Relaxed structures from a DFT study of these cases:
- an As vacancy with added H near the interface of Al2O3 on Ga-terminated GaAs(001)
- an As vacancy near the interface of Al2O3 on Ga-terminated GaAs(001)

They can include metastable forms and reference structures, such as a clean host or a free molecule. Learned potentials proposed many of the starting structures, and made any amorphous part.

A periodic cell (Al56As47Ga56H3O95), relaxed in r2SCAN:
257
Lattice="11.3358 0 0 0 11.3358 0 -0.0466 0.1965 31.2178" pbc="T T T"
Ga 8.631 8.722 0.185
Ga 2.575 8.84 0.23
Ga 8.158 2.768 0.306
Ga 0.101 11.289 0.308
Ga 5.257 0.507 0.448
Ga 5.681 5.461 0.404
Ga 2.939 3.04 0.852
As 9.797 4.334 1.409
As 1.255 7.183 1.484
As 6.998 7.286 1.453
As 4.079 10.116 1.678
As 9.875 10.095 1.743
As 1.34 1.496 1.778
As 6.933 1.475 1.881
As 4.352 4.442 2.103
Ga 8.422 5.795 2.924
Ga 11.212 3.018 3.01
Ga 5.582 8.66 2.991
Ga 2.666 5.894 3.095
Ga 11.284 8.577 3.06
Ga 2.745 0.131 3.218
Ga 8.428 0.078 3.209
Ga 5.712 2.958 3.408
As 9.823 7.176 4.443
As 9.83 1.611 4.499
As 1.297 4.398 4.479
As 4.147 7.299 4.469
As 1.31 10.022 4.537
As 6.965 9.999 4.53
As 4.164 1.535 4.631
As 7.132 4.482 4.587
Ga 11.237 0.153 5.914
Ga 11.239 5.808 5.927
Ga 5.576 5.863 5.904
Ga 8.419 8.591 5.914
Ga 5.586 0.107 6.005
Ga 2.716 2.998 5.961
Ga 8.479 3.012 5.996
Ga 2.763 8.669 5.964
As 7.027 1.566 7.346
As 4.17 4.431 7.317
As 1.334 7.236 7.34
As 9.829 10.051 7.309
As 1.304 1.557 7.358
As 9.867 4.418 7.407
As 6.983 7.241 7.363
As 4.147 10.063 7.416
Ga 5.583 2.993 8.738
Ga 2.699 0.146 8.82
Ga 8.436 0.129 8.758
Ga 11.25 2.968 8.811
Ga 2.772 5.843 8.764
Ga 8.413 5.839 8.79
Ga 5.589 8.661 8.818
Ga 11.262 8.672 8.77
As 4.162 1.577 10.147
As 9.836 1.52 10.211
As 1.352 4.413 10.15
As 7.001 4.398 10.163
As 4.149 7.264 10.219
As 9.833 7.284 10.188
As 7.032 10.083 10.19
As 1.278 10.073 10.273
Ga 11.271 5.84 11.549
Ga 5.57 0.154 11.567
Ga 8.39 2.947 11.575
Ga 2.728 2.97 11.556
Ga 5.638 5.869 11.583
Ga 2.764 8.697 11.701
Ga 8.43 8.685 11.666
Ga 11.182 0.138 11.759
As 9.918 4.333 12.905
As 4.127 4.441 12.887
As 6.942 1.588 12.998
As 6.992 7.296 13.025
As 1.382 1.572 13.061
As 1.257 7.237 13.068
As 4.301 10.054 13.05
As 9.674 10.145 13.27
Ga 8.513 5.814 14.178
Ga 5.419 3 14.323
Ga 2.951 0.21 14.404
Ga 2.758 5.771 14.373
Ga -0.014 3.038 14.456
Ga 11.262 8.741 14.542
Ga 6.056 9.068 14.716
Ga 8.083 0.251 14.763
As 7.02 4.445 15.498
As 4.243 7.261 15.564
As 9.895 6.978 15.845
As 1.619 10.037 15.792
As 9.905 1.687 15.898
As 1.505 4.294 15.934
As 4.222 1.642 16
Ga 6.432 0.583 16.616
Ga 5.474 5.68 16.838
Ga 0.16 0.189 16.987
Ga 8.325 3.201 17.046
Ga 2.836 8.264 17.213
Ga 0.357 5.933 17.288
H 6.637 7.914 17.285
Ga 2.439 2.68 17.624
O 5.86 10.586 17.678
O 7.13 2.019 17.907
Ga 8.769 6.507 17.899
O 6.704 7.165 17.914
O 1.115 7.616 17.864
H 4.955 4.874 18.057
O 1.298 1.207 18.225
O 8.856 4.586 18.31
O 11.01 10.392 18.403
O 4.135 8.377 18.697
O 0.065 5.049 18.933
Al 0.186 8.749 18.94
O 2.805 3.864 19.062
O 9.767 7.569 19.075
Al 5.684 10.705 19.332
O 1.759 9.784 19.497
Al 5.853 7.571 19.581
Al 0.923 11.378 19.59
Al 7.16 2.175 19.662
Al 10.042 3.994 19.671
Al 3.341 9.326 19.937
O 8.947 2.377 20.07
O 6.381 3.774 20.096
O 6.82 0.456 20.171
Al 4.325 3.908 20.174
Al 1.398 4.723 20.173
O 6.293 9.249 20.203
O 4.962 6.133 20.325
O 7.446 6.825 20.317
O 4.163 10.875 20.261
O 0.251 3.116 20.424
O 1.886 6.701 20.386
O 4.411 2.276 20.723
Al 9.009 7.619 20.682
O 10.79 11.364 20.745
Al 7.276 5.132 20.839
O 11.275 8.594 20.756
O 1.87 0.855 21.018
O 9.087 4.869 20.952
Al 9.647 1.275 21.243
Al 3.454 6.579 21.151
O 8.77 9.295 21.216
Al 3.632 0.9 21.308
O 3.048 4.699 21.324
O 3.884 8.391 21.314
Al 7.395 10.42 21.254
Al 0.558 7.07 21.521
Al 10.405 9.877 21.64
Al 0.918 2.167 21.749
O 0.333 5.281 21.697
O 8.491 0.314 22.149
O 9.885 7.058 22.194
O 6.785 5.144 22.547
Al 10.025 5.19 22.478
Al 5.005 9.047 22.533
O 10.687 1.83 22.603
O 6.392 10.206 22.765
O 1.951 2.922 22.946
O 3.494 6.528 23.011
O 4.005 0.553 23.085
Al 2.859 4.514 23.135
O 6.103 7.736 23.063
O 6.651 2.041 23.202
O 1.013 7.632 23.156
Al 5.38 6.063 23.332
O 9.005 3.8 23.361
O 10.76 9.793 23.353
Al 7.221 3.712 23.519
O 4.584 4.36 23.535
Al 7.663 0.358 23.748
O 3.706 9.254 23.743
Al 10.624 7.52 23.915
Al 9.842 2.412 24.037
Al 2.582 7.799 23.986
Al 5.224 1.45 24.056
O 10.645 5.736 24.114
Al 7.221 8.748 24.112
O 1.518 0.697 24.279
Al 3.021 10.852 24.358
O 8.258 10.152 24.475
Al 0.373 10.713 24.516
Al 1.522 2.648 24.687
O 8.769 7.773 24.697
O 2.028 4.503 24.779
O 8.726 1.365 24.856
O 11.118 3.027 25.043
O 1.716 9.666 25.041
O 6.375 0.442 25.121
O 5.263 6.21 25.074
O 4.51 2.525 25.245
O 6.753 4.106 25.16
Al 4.949 4.335 25.305
Al 10.865 4.742 25.5
Al 9.481 9.394 25.511
O 10.973 8.157 25.621
O 6.118 8.91 25.576
O 2.283 7.143 25.674
O 3.967 11.367 25.792
O 10.583 10.797 25.862
Al 5.83 7.29 26.302
Al 1.279 8.478 26.308
Al 5.606 10.489 26.301
Al 7.732 1.145 26.42
O 1.985 2.263 26.413
O 9.34 5.1 26.371
Al 2.256 5.426 26.432
Al 3.663 1.685 26.502
Al 8.938 7.086 26.535
O 3.861 4.667 26.64
Al 7.551 4.55 26.713
O 7.312 6.485 26.78
O 0.523 5.139 26.891
O 7.886 2.764 27.056
O 8.836 8.908 27.088
O 4.641 7.222 27.582
Al 10.497 11.098 27.597
O 6.627 11.466 27.553
O 9.008 0.659 27.827
Al 0.814 2.306 27.798
O 6.064 4.524 27.819
O 2.055 9.052 27.796
O 4.757 9.836 27.775
O 9.879 6.909 28.043
O 0.656 0.568 28.069
O 4.341 1.668 28.107
O 10.61 3.117 28.062
Al 10.312 5.152 28.163
Al 4.465 5.507 28.178
O 2.653 5.649 28.417
Al 3.713 8.514 28.372
Al 8.948 2.647 28.472
O 10.976 9.692 28.516
Al 4.804 11.309 28.715
O 8.568 4.497 28.813
Al 9.612 8.557 28.788
Al 1.405 10.383 28.939
O 1.885 2.929 29.062
Al 7.657 11.445 29.206
Al 6.86 4.806 29.347
O 3.01 11.341 29.272
Al 3.154 1.774 29.464
Al 1.699 4.732 29.559
O 0.02 5.325 29.644
O 8.382 9.832 29.704
O 5.372 5.789 29.783
O 8.215 1.845 29.905
O 5.975 11.446 30.034
O 3.511 8.47 30.058
H 10.712 0.931 30.363
O 9.762 7.753 30.497
O 1.168 10.173 30.712
O 3.994 2.049 30.966
O 6.899 4.275 31.006
O 2.257 4.635 31.146
Ga 10.827 6.303 31.182

A periodic cell (Al56As47Ga56H3O95, charge +3, net moment 1 μB), relaxed in r2SCAN:
257
Lattice="11.3358 0 0 0 11.3358 0 -0.0466 0.1965 31.2178" pbc="T T T"
Ga 8.64 8.717 0.187
Ga 8.185 2.748 0.286
Ga 2.582 8.836 0.254
Ga 0.107 11.284 0.311
Ga 5.282 0.5 0.446
Ga 5.705 5.435 0.4
Ga 2.961 3.03 0.856
As 9.812 4.32 1.408
As 7.008 7.274 1.443
As 1.268 7.168 1.488
As 4.1 10.113 1.682
As 9.887 10.086 1.744
As 1.356 1.486 1.775
As 6.96 1.468 1.875
As 4.375 4.432 2.103
Ga 8.432 5.784 2.894
Ga 11.23 3.009 2.988
Ga 5.596 8.647 2.969
Ga 11.296 8.566 3.039
Ga 2.683 5.882 3.07
Ga 2.761 0.124 3.202
Ga 8.448 0.069 3.191
Ga 5.736 2.947 3.387
As 9.833 7.165 4.424
As 9.849 1.601 4.486
As 1.315 4.387 4.463
As 4.162 7.284 4.453
As 1.323 10.012 4.519
As 6.985 9.987 4.512
As 4.181 1.53 4.612
As 7.148 4.475 4.57
Ga 11.257 0.144 5.876
Ga 2.732 2.989 5.921
Ga 5.588 5.848 5.865
Ga 11.252 5.799 5.88
Ga 8.434 8.577 5.876
Ga 2.775 8.656 5.92
Ga 5.61 0.101 5.953
Ga 8.495 3.005 5.953
As 1.324 1.547 7.333
As 7.035 1.567 7.316
As 4.181 4.419 7.296
As 1.345 7.223 7.308
As 6.997 7.221 7.335
As 9.844 10.042 7.28
As 9.883 4.407 7.371
As 4.173 10.055 7.362
Ga 2.746 0.137 8.741
Ga 8.453 0.135 8.688
Ga 5.586 2.98 8.695
Ga 11.267 2.967 8.75
Ga 2.774 5.826 8.711
Ga 8.43 5.817 8.731
Ga 5.595 8.649 8.742
Ga 11.271 8.653 8.706
As 4.173 1.562 10.133
As 1.357 4.401 10.12
As 7.003 4.392 10.135
As 9.847 7.255 10.144
As 7.043 10.079 10.121
As 9.846 1.523 10.163
As 4.155 7.266 10.166
As 1.336 10.049 10.189
Ga 5.585 0.107 11.493
Ga 2.722 2.957 11.509
Ga 8.414 2.959 11.517
Ga 11.276 5.819 11.502
Ga 5.623 5.875 11.506
Ga 8.428 8.675 11.541
Ga 11.285 0.152 11.593
Ga 2.74 8.64 11.636
As 4.122 4.459 12.818
As 9.893 4.348 12.888
As 1.356 1.573 13.033
As 6.912 1.571 12.977
As 1.257 7.201 13.049
As 7.042 7.277 12.964
As 4.244 10.072 12.994
As 9.859 10.045 13.069
Ga 8.641 0.443 14.206
Ga 5.471 3.112 14.245
Ga 8.563 5.85 14.207
Ga 2.724 5.72 14.334
Ga 2.876 0.182 14.376
Ga 11.265 3.032 14.413
Ga 5.711 8.736 14.468
Ga 11.311 8.691 14.554
As 6.993 4.525 15.48
As 4.126 7.182 15.676
As 3.941 1.947 15.807
As 1.607 10.032 15.819
As 1.374 4.338 15.922
As 9.827 7.058 15.908
As 9.827 1.663 15.952
Ga 5.447 5.655 16.936
Ga 0.118 0.151 17.005
Ga 8.225 3.257 17.035
Ga 5.707 1.12 17.053
Ga 0.266 5.963 17.335
Ga 2.795 8.338 17.327
H 6.561 7.814 17.413
Ga 2.229 2.78 17.654
O 5.413 10.858 17.695
O 6.995 2.129 17.944
H 4.888 4.641 17.964
Ga 8.673 6.521 17.964
O 6.618 7.038 18.001
O 1.09 7.585 17.972
O 1.201 1.251 18.215
O 8.806 4.581 18.279
O 10.944 10.382 18.38
O 4.075 8.407 18.721
O 0.047 4.899 18.885
Al 0.183 8.809 18.974
O 2.694 3.873 19.095
O 9.689 7.491 19.142
O 1.762 9.827 19.44
Al 5.518 10.654 19.377
Al 0.948 11.408 19.619
Al 7.112 2.185 19.746
Al 9.952 3.982 19.665
Al 5.774 7.609 19.782
O 6.487 9.305 19.926
O 8.931 2.379 20.024
O 6.699 0.49 20.117
Al 3.195 9.057 20.135
O 6.411 3.767 20.162
Al 4.314 3.999 20.171
Al 1.293 4.496 20.206
O 4.865 5.869 20.218
O 7.343 6.846 20.461
O 4.098 10.681 20.478
O 4.335 2.301 20.614
O 0.176 3.086 20.57
O 2.227 7.524 20.699
O 10.801 11.412 20.707
Al 8.955 7.622 20.765
O 11.21 8.658 20.751
O 9.076 4.903 20.938
Al 7.252 5.134 20.916
O 1.891 0.864 21.018
Al 7.403 10.452 21.133
Al 9.672 1.323 21.237
Al 3.572 6.548 21.248
O 4.566 8.174 21.166
O 8.759 9.314 21.214
Al 3.665 0.889 21.321
O 2.872 4.809 21.338
O 0.359 5.528 21.453
Al 0.676 7.28 21.539
Al 10.349 9.955 21.656
Al 0.914 2.072 21.855
O 8.504 0.324 22.065
O 9.815 7.084 22.281
Al 10.07 5.248 22.426
O 6.772 5.149 22.609
Al 5.168 9.058 22.587
O 6.401 10.327 22.636
O 10.685 1.759 22.656
O 1.932 2.945 22.966
O 4.02 0.639 23.096
O 3.575 6.602 23.063
O 6.668 2.058 23.186
Al 2.837 4.523 23.193
O 1.008 7.652 23.222
O 6.214 7.747 23.21
O 9.041 3.785 23.321
O 10.807 9.881 23.325
Al 7.26 3.703 23.544
Al 5.415 6.077 23.453
O 3.691 9.299 23.546
O 4.554 4.388 23.581
Al 7.665 0.243 23.688
Al 10.644 7.445 23.966
Al 2.592 7.866 24.019
Al 5.279 1.452 24.077
Al 9.831 2.387 24.06
O 10.753 5.657 24.057
O 1.55 0.703 24.257
Al 7.337 8.576 24.307
Al 3.064 10.887 24.31
O 8.306 10.041 24.439
Al 0.42 10.712 24.52
Al 1.523 2.64 24.723
O 8.729 1.281 24.813
O 1.999 4.506 24.807
O 8.843 7.661 24.801
O 1.795 9.648 25.008
O 6.405 0.375 25.086
O 11.114 2.988 25.07
O 6.787 4.115 25.171
O 5.293 6.192 25.176
O 4.576 2.509 25.287
Al 4.979 4.312 25.367
Al 10.897 4.715 25.501
O 11.039 8.173 25.616
Al 9.557 9.373 25.553
O 2.326 7.154 25.691
O 6.159 8.87 25.665
O 3.996 11.342 25.774
O 10.643 10.784 25.883
Al 1.329 8.494 26.324
Al 5.63 10.475 26.327
Al 7.763 1.105 26.392
O 2.01 2.238 26.423
O 9.369 5.109 26.353
Al 5.849 7.264 26.415
Al 3.691 1.657 26.511
Al 2.26 5.437 26.467
Al 8.959 7.046 26.608
Al 7.586 4.523 26.745
O 3.841 4.641 26.662
O 0.529 5.137 26.901
O 7.334 6.466 26.875
O 7.928 2.73 27.012
O 8.879 8.889 27.109
O 6.668 11.444 27.537
O 4.635 7.196 27.648
Al 10.535 11.094 27.621
O 9.042 0.647 27.826
Al 0.841 2.296 27.817
O 6.053 4.477 27.806
O 2.081 9.062 27.816
O 4.767 9.825 27.795
O 0.689 0.562 28.097
O 4.349 1.627 28.121
O 10.634 3.109 28.065
O 9.925 6.891 28.082
Al 10.344 5.126 28.17
Al 4.449 5.468 28.203
Al 8.971 2.61 28.446
O 2.641 5.642 28.437
Al 3.723 8.505 28.41
O 11.004 9.686 28.539
O 8.557 4.47 28.755
Al 9.649 8.548 28.816
Al 4.794 11.279 28.753
Al 1.423 10.377 28.971
O 1.909 2.921 29.081
Al 7.675 11.428 29.197
Al 6.857 4.767 29.333
O 3.023 11.324 29.325
Al 3.171 1.762 29.481
Al 1.707 4.717 29.587
O 0.023 5.29 29.67
O 8.405 9.821 29.711
O 5.366 5.73 29.79
O 8.23 1.835 29.892
O 5.997 11.429 30.037
O 3.526 8.466 30.094
H 10.715 0.93 30.373
O 9.784 7.747 30.522
O 1.171 10.16 30.741
O 4.023 2.046 30.976
O 6.943 4.273 31.003
O 2.265 4.632 31.175
Ga 10.838 6.29 31.188

A periodic cell (Al56As47Ga56H3O95, charge +2), relaxed in r2SCAN:
257
Lattice="11.3358 0 0 0 11.3358 0 -0.0466 0.1965 31.2178" pbc="T T T"
Ga 8.621 8.721 0.172
Ga 2.585 8.843 0.219
Ga 8.153 2.765 0.316
Ga 0.095 11.281 0.295
Ga 5.25 0.508 0.431
Ga 5.667 5.462 0.421
Ga 2.928 3.038 0.835
As 9.789 4.335 1.408
As 1.252 7.185 1.478
As 6.985 7.287 1.458
As 4.07 10.119 1.676
As 9.862 10.089 1.735
As 1.321 1.495 1.766
As 6.918 1.465 1.882
As 4.332 4.429 2.108
Ga 8.398 5.783 2.905
Ga 11.187 3.006 2.994
Ga 11.259 8.564 3.039
Ga 5.556 8.65 2.979
Ga 2.639 5.876 3.078
Ga 2.716 0.121 3.196
Ga 8.407 0.059 3.194
Ga 5.686 2.936 3.398
As 9.793 7.161 4.431
As 9.8 1.595 4.492
As 1.264 4.382 4.474
As 4.113 7.28 4.461
As 1.277 10.009 4.521
As 6.936 9.985 4.524
As 4.128 1.516 4.622
As 7.101 4.466 4.575
Ga 11.198 0.128 5.887
Ga 2.674 2.97 5.935
Ga 5.53 5.829 5.878
Ga 11.192 5.783 5.901
Ga 2.712 8.642 5.934
Ga 8.37 8.556 5.886
Ga 5.547 0.085 5.979
Ga 8.435 2.99 5.971
As 1.263 1.527 7.346
As 6.96 1.565 7.339
As 4.118 4.4 7.307
As 1.276 7.211 7.325
As 9.767 10.026 7.281
As 9.819 4.39 7.395
As 6.939 7.193 7.352
As 4.113 10.021 7.386
Ga 8.364 0.107 8.698
Ga 5.514 2.977 8.742
Ga 2.7 5.795 8.726
Ga 11.167 8.626 8.719
Ga 2.68 0.109 8.759
Ga 11.199 2.938 8.775
Ga 8.353 5.784 8.774
Ga 5.517 8.591 8.778
As 1.283 4.381 10.14
As 6.958 10.039 10.133
As 4.1 1.537 10.154
As 9.745 1.499 10.163
As 6.92 4.389 10.209
As 4.088 7.184 10.205
As 9.759 7.227 10.187
As 1.234 10.02 10.171
Ga 2.66 2.949 11.535
Ga 11.187 5.773 11.546
Ga 5.502 11.396 11.517
Ga 11.18 0.121 11.582
Ga 8.327 2.915 11.563
Ga 2.609 8.568 11.588
Ga 8.318 8.643 11.588
Ga 5.532 5.83 11.658
As 9.771 4.331 12.936
As 4.035 10.037 12.902
As 6.845 1.5 13.026
As 1.191 1.609 12.986
As 4.106 4.293 12.956
As 1.214 7.123 13.063
As 6.919 7.331 13.101
As 9.78 10.001 13.066
Ga 8.624 0.426 14.229
Ga 2.691 0.223 14.268
Ga 8.398 5.777 14.295
Ga 2.693 5.63 14.374
Ga 5.367 2.859 14.479
Ga 11.175 3.038 14.482
Ga 11.188 8.585 14.528
Ga 5.395 8.759 14.5
As 6.874 4.416 15.603
As 4.067 7.076 15.733
As 1.433 10.034 15.678
As 9.843 6.926 15.878
As 4.017 1.411 15.962
As 9.745 1.643 16.011
As 1.4 4.24 15.976
Ga 5.477 10.67 16.133
Ga 0.051 0.121 17.012
Ga 5.565 5.77 17.129
Ga 2.664 8.422 17.13
Ga 8.19 3.257 17.189
Ga 0.31 5.95 17.354
Ga 2.347 2.635 17.652
O 6.296 11.049 17.674
H 6.787 1.292 17.826
Ga 8.665 6.563 17.947
O 1.047 7.664 17.852
O 6.796 6.912 18.066
O 1.191 1.194 18.184
O 6.953 2.213 18.179
H 4.867 4.794 18.167
O 8.92 4.573 18.33
O 3.99 8.891 18.341
O 10.928 10.389 18.433
O 0.099 5.069 18.988
O 9.791 7.6 19.037
Al 0.121 8.761 18.964
O 2.796 3.764 19.084
Al 5.784 10.724 19.269
O 1.68 9.832 19.575
Al 0.922 11.436 19.62
Al 10.063 3.978 19.715
Al 6.243 7.515 19.682
Al 3.335 9.471 19.835
Al 6.933 2.248 19.994
Al 4.428 3.956 20.098
O 6.402 9.259 20.077
O 4.232 10.975 20.125
O 6.841 0.451 20.248
O 8.852 2.422 20.178
O 6.428 3.986 20.209
Al 1.456 4.737 20.197
O 5.053 6.353 20.3
O 0.24 3.099 20.431
O 1.927 6.738 20.378
O 4.739 2.263 20.534
O 7.679 6.876 20.52
Al 9.251 7.697 20.737
O 11.203 8.573 20.779
O 10.844 11.438 20.779
O 1.99 0.976 20.934
O 9.226 4.862 21.031
Al 7.459 5.19 20.988
Al 3.53 6.698 21.099
Al 3.77 0.982 21.214
O 3.191 4.745 21.248
O 3.899 8.529 21.208
Al 9.666 1.341 21.281
O 8.83 9.332 21.267
Al 7.45 10.437 21.273
Al 0.633 7.082 21.569
Al 10.442 9.959 21.691
Al 0.963 2.181 21.761
O 0.492 5.267 21.767
O 8.555 0.327 22.182
O 10.022 7.032 22.246
Al 10.161 5.178 22.549
Al 5.014 9.074 22.502
O 10.739 1.863 22.634
O 6.902 5.206 22.653
O 6.416 10.204 22.735
O 2.019 2.982 22.906
O 4.085 0.622 23
O 3.539 6.596 22.954
O 6.119 7.767 23.034
Al 2.912 4.586 23.086
O 6.715 2.097 23.18
O 1.074 7.687 23.177
Al 5.431 6.1 23.327
O 9.087 3.831 23.439
O 10.833 9.866 23.375
O 4.635 4.413 23.492
Al 7.303 3.749 23.591
O 3.729 9.297 23.707
Al 7.735 0.39 23.776
Al 5.281 1.487 24.037
Al 10.699 7.523 23.962
Al 2.642 7.833 23.995
Al 9.916 2.426 24.085
Al 7.255 8.768 24.094
O 1.586 0.745 24.228
O 10.755 5.747 24.172
Al 3.069 10.902 24.315
O 8.298 10.166 24.466
Al 0.437 10.77 24.547
Al 1.613 2.714 24.672
O 8.827 7.791 24.693
O 2.13 4.544 24.759
O 8.776 1.396 24.888
O 6.426 0.483 25.104
O 11.203 3.05 25.064
O 5.265 6.249 25.063
O 1.781 9.731 25.068
O 4.516 2.563 25.194
O 6.756 4.119 25.201
Al 4.951 4.373 25.28
Al 9.531 9.424 25.509
Al 10.89 4.743 25.556
O 11.033 8.207 25.631
O 6.149 8.933 25.556
O 2.337 7.181 25.677
O 4.031 11.411 25.736
O 10.62 10.842 25.872
Al 5.851 7.318 26.296
Al 1.336 8.522 26.312
Al 5.642 10.514 26.283
Al 7.768 1.175 26.446
O 2.032 2.286 26.399
O 9.363 5.11 26.399
Al 2.307 5.459 26.438
Al 3.709 1.716 26.479
Al 8.954 7.114 26.54
Al 7.563 4.573 26.743
O 3.908 4.687 26.654
O 7.331 6.505 26.762
O 0.58 5.145 26.91
O 7.913 2.792 27.084
O 8.868 8.933 27.079
O 6.653 11.483 27.545
O 4.681 7.247 27.59
Al 10.526 11.134 27.609
O 4.77 9.863 27.746
O 9.031 0.682 27.846
Al 0.847 2.341 27.779
O 2.084 9.073 27.816
O 6.101 4.554 27.86
O 9.901 6.933 28.042
O 0.688 0.603 28.071
O 4.371 1.682 28.089
O 10.635 3.141 28.065
Al 10.325 5.175 28.187
Al 4.506 5.534 28.194
O 2.694 5.686 28.425
Al 3.745 8.535 28.377
Al 8.977 2.671 28.498
O 10.997 9.725 28.527
Al 4.824 11.325 28.701
Al 9.637 8.582 28.786
O 8.602 4.52 28.86
Al 1.431 10.412 28.939
O 1.918 2.961 29.046
Al 7.676 11.459 29.208
O 3.036 11.361 29.269
Al 3.179 1.797 29.44
Al 6.889 4.833 29.386
Al 1.727 4.761 29.55
O 0.045 5.351 29.652
O 8.392 9.84 29.703
O 5.397 5.822 29.808
O 8.231 1.858 29.922
O 5.987 11.456 30.028
O 3.553 8.492 30.066
H 10.697 0.918 30.355
O 9.766 7.761 30.498
O 1.187 10.187 30.713
O 3.997 2.058 30.961
O 6.895 4.279 31.037
O 2.264 4.65 31.147
Ga 10.832 6.313 31.18
